Relaxed structures from a DFT study of Te on Ge's site at the 30° Shockley partial in Ge (Fd-3m)

They can include metastable forms and reference structures, such as a clean host or a free molecule. Learned potentials proposed many of the starting structures, and made any amorphous part.

The defect in the dipole's cell (Ge575Te), relaxed in r2SCAN:
576
Lattice="21.4749 -19.7064 0.976 20.3655 19.7064 -0.8394 0 0 16.0607" pbc="T T T"
Ge 12.505 6.94 -0.28
Ge 12.515 9.424 -0.327
Ge 28.771 10.243 -0.294
Ge 17.222 6.144 -0.156
Ge 26.488 6.961 -0.185
Ge 26.469 9.41 -0.201
Ge 14.855 10.235 -0.21
Ge 14.884 12.705 -0.189
Ge 17.274 3.686 -0.084
Ge 24.229 3.686 -0.059
Ge 24.182 6.14 -0.127
Ge 19.543 6.958 -0.127
Ge 19.525 9.416 -0.147
Ge 21.844 10.234 -0.145
Ge 21.855 12.692 -0.119
Ge 17.224 13.518 -0.127
Ge 24.17 13.513 -0.148
Ge 17.289 15.98 -0.054
Ge 24.209 15.97 -0.083
Ge 21.928 2.859 -0.035
Ge 19.629 16.809 -0.029
Ge 19.73 -0.42 0.103
Ge 15.195 0.404 0.081
Ge 22.025 0.403 0.092
Ge 28.761 0.372 0.14
Ge 19.879 -2.876 0.205
Ge 12.932 -0.432 0.156
Ge 26.522 -0.443 0.165
Ge 24.531 -3.712 0.256
Ge 12.967 -2.904 0.286
Ge 26.838 -2.877 0.321
Ge 29.323 -6.952 0.451
Ge 10.746 -6.308 0.452
Ge 10.74 -3.901 0.454
Ge 31.684 -3.621 0.548
Ge 8.41 -7.031 0.575
Ge 31.664 -6.114 0.557
Ge 6.145 -2.895 0.694
Ge 34.056 -2.836 0.874
Ge 6.211 -0.409 0.869
Ge 3.958 0.429 0.962
Ge 41.302 -0.425 1.092
Ge 39.016 0.416 1.142
Ge 4.236 2.888 1.194
Ge 34.238 -0.382 1.303
Ge 6.604 3.688 1.279
Ge 6.648 6.156 1.37
Ge 34.553 3.757 1.468
Ge 34.576 6.196 1.517
Ge 8.997 6.94 1.587
Ge 29.955 6.978 1.637
Ge 32.246 2.975 1.676
Ge 29.943 9.425 1.674
Ge 11.348 10.264 1.656
Ge 9.603 -0.656 1.789
Ge 11.434 2.81 1.758
Ge 13.753 3.671 1.84
Ge 13.711 6.137 1.755
Ge 27.655 6.148 1.811
Ge 16.04 6.957 1.836
Ge 16.031 9.42 1.811
Ge 25.311 10.227 1.816
Ge 25.313 12.676 1.839
Ge 27.698 3.694 1.874
Ge 20.707 6.137 1.892
Ge 23.019 6.956 1.879
Ge 22.999 9.41 1.86
Ge 18.36 10.236 1.857
Ge 18.379 12.697 1.883
Ge 20.706 13.517 1.898
Ge 23.083 16.807 1.949
Ge 18.449 2.861 1.951
Ge 25.397 2.866 1.953
Ge 20.759 3.68 1.96
Ge 20.762 15.975 1.968
Ge 16.277 -0.422 2.144
Ge 23.153 -0.423 2.135
Ge 30.03 -0.398 2.1
Ge 11.748 0.382 2.136
Ge 18.573 0.406 2.11
Ge 25.419 0.414 2.14
Ge 18.769 -16.818 2.17
Ge 21.091 -15.986 2.158
Ge 21.137 -13.528 2.238
Ge 21.049 -3.699 2.227
Ge 16.415 -2.879 2.232
Ge 23.354 -2.876 2.243
Ge 16.519 -12.695 2.288
Ge 23.464 -12.71 2.261
Ge 16.518 -10.246 2.322
Ge 23.476 -10.249 2.298
Ge 18.829 -9.426 2.288
Ge 18.802 -6.973 2.282
Ge 25.789 -6.974 2.339
Ge 14.168 -6.172 2.342
Ge 21.113 -6.154 2.278
Ge 14.123 -3.717 2.292
Ge 32.208 0.626 2.343
Ge 11.891 -9.472 2.441
Ge 25.805 -9.436 2.353
Ge 28.117 -6.153 2.428
Ge 28.067 -3.69 2.355
Ge 9.583 -3.013 2.428
Ge 30.383 -2.821 2.449
Ge 30.492 -10.279 2.523
Ge 11.878 -7.032 2.471
Ge 32.848 -6.958 2.598
Ge 7.254 -6.219 2.6
Ge 7.278 -3.78 2.646
Ge 35.197 -6.167 2.784
Ge 7.585 0.375 2.795
Ge 35.248 -3.7 2.865
Ge 37.616 -2.896 2.937
Ge 2.849 -0.427 2.961
Ge 0.57 0.418 3.012
Ge 37.895 -0.435 3.14
Ge 35.633 0.401 3.218
Ge 7.804 2.824 3.268
Ge 35.699 2.884 3.418
Ge 33.424 7.005 3.545
Ge 10.176 6.082 3.631
Ge 10.173 3.584 3.69
Ge 31.092 3.877 3.652
Ge 31.085 6.284 3.667
Ge 12.511 6.938 3.736
Ge 12.517 9.421 3.693
Ge 28.785 10.233 3.71
Ge 26.494 6.97 3.824
Ge 26.473 9.42 3.813
Ge 14.855 10.238 3.805
Ge 14.881 12.708 3.828
Ge 14.945 2.854 3.895
Ge 28.861 2.891 3.879
Ge 17.267 3.679 3.937
Ge 17.215 6.139 3.863
Ge 24.188 6.144 3.887
Ge 19.537 6.956 3.891
Ge 19.524 9.415 3.868
Ge 21.844 10.234 3.87
Ge 21.862 12.693 3.894
Ge 17.221 13.516 3.893
Ge 24.18 13.514 3.864
Ge 24.231 15.973 3.926
Ge 21.934 2.864 3.981
Ge 24.236 3.69 3.953
Ge 17.28 15.977 3.968
Ge 19.617 16.808 3.989
Ge 19.747 -0.417 4.128
Ge 26.624 -0.413 4.135
Ge 15.069 0.401 4.133
Ge 22.027 0.41 4.128
Ge 28.892 0.424 4.081
Ge 22.227 -16.816 4.156
Ge 17.637 -15.981 4.201
Ge 24.565 -15.986 4.187
Ge 17.583 -3.7 4.242
Ge 19.881 -2.872 4.223
Ge 12.763 -0.457 4.236
Ge 17.669 -13.525 4.275
Ge 24.622 -13.525 4.271
Ge 19.985 -12.703 4.255
Ge 26.961 -12.714 4.344
Ge 19.989 -10.245 4.292
Ge 15.362 -9.427 4.34
Ge 22.309 -9.428 4.302
Ge 15.338 -6.978 4.339
Ge 22.285 -6.97 4.294
Ge 17.642 -6.154 4.291
Ge 24.607 -6.155 4.33
Ge 24.547 -3.697 4.27
Ge 12.969 -2.905 4.309
Ge 26.861 -2.863 4.321
Ge 13.063 -10.27 4.418
Ge 26.985 -10.244 4.374
Ge 29.325 -9.432 4.501
Ge 29.333 -6.948 4.459
Ge 10.698 -6.178 4.475
Ge 10.682 -3.714 4.487
Ge 31.686 -3.599 4.505
Ge 8.405 -7.026 4.586
Ge 31.672 -6.093 4.558
Ge 6.19 -2.926 4.7
Ge 6.411 -0.46 4.815
Ge 34.084 -2.855 4.867
Ge 4.114 0.408 4.926
Ge 32.311 0.63 4.922
Ge 41.258 -0.426 5.138
Ge 34.464 -0.419 5.207
Ge 38.981 0.417 5.194
Ge 4.262 2.878 5.197
Ge 6.621 3.68 5.274
Ge 34.591 3.777 5.449
Ge 6.659 6.151 5.375
Ge 34.591 6.213 5.526
Ge 32.293 2.995 5.555
Ge 9.003 6.941 5.597
Ge 29.94 7.035 5.705
Ge 29.935 9.465 5.716
Ge 11.347 10.274 5.668
Ge 11.401 2.793 5.789
Ge 13.699 6.126 5.777
Ge 27.653 6.164 5.827
Ge 16.028 9.416 5.825
Ge 25.31 10.227 5.832
Ge 13.733 3.654 5.862
Ge 27.694 3.711 5.879
Ge 20.709 6.141 5.908
Ge 16.032 6.951 5.852
Ge 23.021 6.957 5.894
Ge 22.999 9.411 5.875
Ge 18.359 10.231 5.872
Ge 18.385 12.692 5.895
Ge 25.307 12.675 5.862
Ge 20.711 13.516 5.91
Ge 30.277 -0.357 5.989
Ge 18.456 2.864 5.967
Ge 25.403 2.872 5.967
Ge 20.766 3.685 5.975
Ge 20.771 15.975 5.975
Ge 23.096 16.808 5.954
Ge 16.306 -0.421 6.121
Ge 23.211 -0.416 6.143
Ge 18.59 0.41 6.11
Ge 25.5 0.417 6.131
Ge 18.764 -16.816 6.19
Ge 21.087 -15.982 6.178
Ge 21.057 -3.691 6.242
Ge 16.419 -2.877 6.241
Ge 21.137 -13.523 6.255
Ge 16.532 -12.684 6.298
Ge 23.463 -12.7 6.278
Ge 16.525 -10.235 6.337
Ge 23.481 -10.238 6.313
Ge 18.836 -9.418 6.305
Ge 18.807 -6.965 6.301
Ge 21.119 -6.147 6.295
Ge 14.13 -3.716 6.315
Ge 23.367 -2.871 6.256
Ge 11.571 0.356 6.259
Ge 11.894 -9.465 6.43
Ge 25.812 -9.423 6.369
Ge 11.884 -7.029 6.435
Ge 25.805 -6.957 6.351
Ge 14.175 -6.169 6.351
Ge 28.137 -6.129 6.435
Ge 28.104 -3.657 6.357
Ge 30.44 -2.796 6.433
Ge 30.495 -10.278 6.537
Ge 32.842 -6.945 6.607
Ge 7.248 -6.228 6.622
Ge 9.549 -3.002 6.578
Ge 7.255 -3.79 6.697
Ge 35.192 -6.164 6.803
Ge 35.241 -3.698 6.886
Ge 2.919 -0.424 6.916
Ge 7.394 0.413 6.922
Ge 37.604 -2.888 6.958
Ge 0.64 0.419 6.978
Ge 37.812 -0.42 7.182
Ge 9.528 -0.65 7.257
Ge 35.532 0.449 7.261
Ge 7.766 2.847 7.304
Ge 35.674 2.916 7.437
Ge 31.144 3.753 7.618
Ge 33.434 7.016 7.558
Ge 10.153 3.593 7.713
Ge 10.166 6.088 7.652
Ge 31.127 6.2 7.658
Ge 12.514 9.429 7.706
Ge 28.769 10.254 7.738
Ge 12.504 6.944 7.753
Ge 26.489 6.969 7.84
Ge 26.469 9.417 7.829
Ge 14.856 10.236 7.82
Ge 14.886 12.705 7.838
Ge 14.959 2.855 7.907
Ge 28.873 2.908 7.876
Ge 17.272 3.689 7.95
Ge 17.22 6.147 7.878
Ge 24.186 6.142 7.904
Ge 19.541 6.962 7.906
Ge 19.525 9.419 7.886
Ge 21.844 10.236 7.887
Ge 21.854 12.694 7.914
Ge 17.227 13.516 7.902
Ge 24.17 13.514 7.884
Ge 24.208 15.971 7.949
Ge 29.072 0.461 8.008
Ge 21.939 2.862 7.996
Ge 24.242 3.688 7.968
Ge 17.294 15.977 7.972
Ge 19.634 16.809 7.997
Ge 19.748 -0.414 8.143
Ge 26.766 -0.4 8.105
Ge 15.184 0.406 8.119
Ge 22.052 0.408 8.134
Ge 22.246 -16.815 8.161
Ge 17.629 -15.979 8.219
Ge 24.581 -15.986 8.189
Ge 19.885 -2.869 8.238
Ge 12.924 -0.431 8.191
Ge 17.669 -13.521 8.292
Ge 24.63 -13.524 8.278
Ge 19.986 -12.7 8.271
Ge 19.996 -10.241 8.307
Ge 22.316 -9.421 8.318
Ge 22.298 -6.961 8.308
Ge 17.638 -6.147 8.307
Ge 24.622 -6.143 8.342
Ge 17.582 -3.691 8.258
Ge 24.568 -3.683 8.279
Ge 12.965 -2.902 8.318
Ge 26.89 -2.853 8.324
Ge 26.969 -12.718 8.353
Ge 13.051 -10.244 8.434
Ge 26.99 -10.245 8.386
Ge 15.361 -9.426 8.356
Ge 15.333 -6.976 8.356
Ge 29.326 -9.427 8.514
Ge 29.333 -6.941 8.473
Ge 10.746 -6.305 8.483
Ge 10.738 -3.899 8.486
Ge 31.683 -3.586 8.518
Ge 8.408 -7.023 8.607
Ge 31.67 -6.084 8.575
Ge 6.145 -2.897 8.726
Ge 34.069 -2.841 8.884
Ge 6.205 -0.41 8.903
Ge 3.951 0.429 8.996
Ge 41.336 -0.426 9.11
Ge 34.373 -0.394 9.245
Ge 39.065 0.419 9.151
Ge 4.236 2.888 9.226
Ge 6.604 3.69 9.311
Ge 6.649 6.159 9.401
Ge 34.58 3.777 9.488
Ge 34.596 6.213 9.542
Ge 32.258 3.06 9.645
Ge 8.997 6.946 9.618
Ge 29.959 7.017 9.684
Ge 29.942 9.452 9.714
Ge 11.347 10.279 9.685
Ge 9.596 -0.656 9.824
Ge 11.432 2.811 9.789
Ge 13.709 6.139 9.787
Ge 27.665 6.171 9.836
Ge 16.029 9.425 9.843
Ge 25.313 10.226 9.849
Ge 13.751 3.673 9.872
Ge 27.711 3.719 9.89
Ge 20.709 6.139 9.922
Ge 16.038 6.961 9.868
Ge 23.022 6.957 9.91
Ge 23.001 9.411 9.891
Ge 18.358 10.239 9.889
Ge 18.377 12.7 9.916
Ge 25.313 12.676 9.872
Ge 20.703 13.519 9.931
Ge 18.452 2.863 9.981
Ge 25.423 2.873 9.978
Ge 20.764 3.683 9.987
Ge 20.757 15.978 10.001
Ge 23.08 16.808 9.981
Ge 23.274 -0.411 10.135
Ge 30.19 -0.368 10.073
Ge 18.576 0.409 10.138
Ge 25.588 0.42 10.112
Ge 32.367 0.696 10.113
Ge 18.783 -16.815 10.193
Ge 21.101 -15.982 10.183
Ge 16.278 -0.42 10.174
Ge 11.741 0.383 10.169
Ge 21.145 -13.523 10.266
Ge 16.535 -12.68 10.316
Ge 23.47 -12.703 10.29
Ge 23.484 -10.24 10.328
Ge 18.84 -9.414 10.318
Ge 18.814 -6.961 10.311
Ge 21.127 -6.141 10.306
Ge 14.124 -3.712 10.323
Ge 21.069 -3.685 10.254
Ge 16.416 -2.876 10.262
Ge 23.384 -2.866 10.266
Ge 16.529 -10.232 10.351
Ge 25.814 -9.424 10.382
Ge 25.804 -6.958 10.367
Ge 14.17 -6.166 10.373
Ge 28.099 -3.663 10.371
Ge 11.896 -9.461 10.474
Ge 11.88 -7.023 10.503
Ge 28.135 -6.132 10.453
Ge 9.581 -3.014 10.461
Ge 30.424 -2.805 10.456
Ge 30.493 -10.271 10.553
Ge 32.847 -6.938 10.62
Ge 7.255 -6.221 10.636
Ge 7.277 -3.782 10.681
Ge 35.201 -6.161 10.81
Ge 7.577 0.375 10.828
Ge 35.257 -3.696 10.885
Ge 37.628 -2.893 10.962
Ge 2.839 -0.425 11
Ge 37.957 -0.438 11.141
Ge 0.557 0.418 11.053
Ge 35.712 0.398 11.204
Ge 7.801 2.824 11.3
Ge 35.711 2.878 11.441
Ge 33.44 7.011 11.573
Ge 10.171 3.586 11.721
Ge 31.13 3.883 11.674
Ge 10.175 6.083 11.661
Ge 31.104 6.288 11.695
Ge 12.515 9.427 11.72
Ge 12.509 6.942 11.766
Ge 26.476 9.415 11.846
Ge 14.852 10.243 11.837
Ge 28.788 10.23 11.756
Ge 14.946 2.854 11.923
Ge 28.881 2.959 11.913
Ge 17.215 6.14 11.892
Ge 24.194 6.141 11.915
Ge 19.537 6.957 11.92
Ge 26.502 6.964 11.859
Ge 19.524 9.416 11.899
Ge 21.844 10.235 11.901
Ge 14.876 12.715 11.861
Ge 21.86 12.694 11.926
Ge 17.217 13.52 11.927
Ge 24.179 13.514 11.896
Ge 28.968 0.5 12.031
Ge 21.942 2.863 12.005
Ge 17.267 3.68 11.965
Ge 24.245 3.687 11.977
Ge 17.273 15.982 12.003
Ge 24.228 15.973 11.958
Ge 19.61 16.81 12.023
Ge 19.781 -0.415 12.132
Ge 22.075 0.409 12.117
Ge 22.225 -16.815 12.188
Ge 17.644 -15.98 12.221
Ge 24.564 -15.985 12.218
Ge 19.89 -2.87 12.247
Ge 26.696 -0.398 12.197
Ge 15.068 0.401 12.161
Ge 17.678 -13.523 12.302
Ge 24.622 -13.523 12.302
Ge 19.991 -12.699 12.284
Ge 19.995 -10.24 12.322
Ge 22.315 -9.421 12.332
Ge 22.295 -6.962 12.324
Ge 17.648 -6.15 12.319
Ge 17.589 -3.697 12.269
Ge 24.563 -3.685 12.3
Ge 12.968 -2.906 12.34
Ge 26.884 -2.851 12.338
Ge 12.762 -0.458 12.265
Ge 26.961 -12.71 12.374
Ge 13.07 -10.266 12.448
Ge 26.988 -10.238 12.404
Ge 15.368 -9.422 12.37
Ge 15.343 -6.973 12.368
Ge 24.619 -6.145 12.359
Ge 29.326 -9.42 12.532
Ge 29.338 -6.93 12.491
Ge 10.699 -6.179 12.509
Ge 10.682 -3.715 12.519
Ge 31.713 -3.565 12.519
Ge 8.406 -7.028 12.626
Ge 31.678 -6.072 12.592
Ge 32.494 0.612 12.564
Ge 6.187 -2.926 12.733
Ge 6.404 -0.459 12.85
Ge 34.119 -2.836 12.896
Ge 4.105 0.409 12.963
Ge 34.561 -0.414 13.187
Ge 41.233 -0.423 13.186
Ge 38.945 0.415 13.245
Ge 4.258 2.878 13.23
Ge 6.618 3.681 13.305
Ge 6.657 6.152 13.405
Ge 32.333 2.902 13.526
Ge 34.596 3.765 13.472
Ge 34.596 6.202 13.554
Ge 9.002 6.942 13.627
Ge 29.956 6.993 13.75
Ge 11.345 10.274 13.699
Ge 11.402 2.793 13.818
Ge 13.7 6.126 13.805
Ge 29.943 9.435 13.757
Ge 13.734 3.654 13.891
Ge 27.691 3.695 13.935
Ge 20.711 6.138 13.934
Ge 27.657 6.151 13.866
Ge 16.031 6.952 13.882
Ge 23.023 6.954 13.921
Ge 16.027 9.417 13.855
Ge 22.999 9.408 13.904
Ge 18.358 10.232 13.902
Ge 25.31 10.223 13.863
Ge 18.381 12.693 13.927
Ge 25.308 12.672 13.892
Ge 20.708 13.517 13.941
Ge 18.457 2.862 13.992
Ge 25.395 2.872 14.001
Ge 20.767 3.682 13.999
Ge 20.766 15.976 14.007
Ge 23.091 16.809 13.986
Ge 16.317 -0.423 14.138
Ge 18.604 0.408 14.118
Ge 18.754 -16.817 14.22
Ge 21.08 -15.984 14.21
Ge 23.197 -0.421 14.158
Te 30.492 -0.246 14.221
Ge 25.478 0.418 14.16
Ge 21.134 -13.525 14.287
Ge 16.534 -12.688 14.325
Ge 23.46 -12.701 14.309
Ge 23.479 -10.239 14.344
Ge 18.835 -9.42 14.335
Ge 18.806 -6.967 14.33
Ge 21.118 -6.15 14.324
Ge 14.131 -3.719 14.344
Ge 21.055 -3.694 14.269
Ge 16.421 -2.88 14.268
Ge 23.365 -2.875 14.284
Ge 11.575 0.356 14.289
Ge 16.525 -10.24 14.366
Ge 25.812 -9.423 14.399
Ge 25.8 -6.956 14.386
Ge 14.174 -6.173 14.381
Ge 28.062 -3.648 14.401
Ge 11.895 -9.474 14.462
Ge 11.884 -7.036 14.466
Ge 28.136 -6.128 14.474
Ge 30.442 -2.935 14.505
Ge 30.494 -10.277 14.566
Ge 32.84 -6.944 14.639
Ge 9.549 -3.002 14.609
Ge 7.248 -6.227 14.656
Ge 7.256 -3.79 14.728
Ge 35.187 -6.159 14.841
Ge 35.236 -3.691 14.928
Ge 37.593 -2.884 14.997
Ge 2.905 -0.423 14.954
Ge 0.62 0.418 15.021
Ge 7.399 0.414 14.95
Ge 37.74 -0.414 15.243
Ge 9.532 -0.65 15.284
Ge 35.435 0.456 15.339
Ge 7.767 2.847 15.333
Ge 35.658 2.917 15.476
Ge 31.148 3.587 15.644
Ge 33.415 6.977 15.585
Ge 10.154 3.592 15.742
Ge 10.167 6.087 15.68
Ge 31.129 6.08 15.691
Ge 28.83 2.826 15.936
Ge 14.961 2.853 15.934
Ge 22.237 -16.816 16.195
Ge 24.575 -15.988 16.221
Ge 17.618 -15.986 16.253
Ge 17.659 -13.528 16.324
Ge 24.626 -13.527 16.309
Ge 19.977 -12.708 16.303
Ge 19.987 -10.251 16.338
Ge 22.306 -9.433 16.349
Ge 22.282 -6.978 16.34
Ge 17.631 -6.157 16.337
Ge 17.577 -3.699 16.286
Ge 26.966 -12.723 16.383
Ge 26.984 -10.251 16.417
Ge 15.351 -9.445 16.385
Ge 15.325 -6.99 16.386
Ge 24.6 -6.165 16.377
Ge 13.04 -10.274 16.464
Ge 29.322 -9.436 16.545
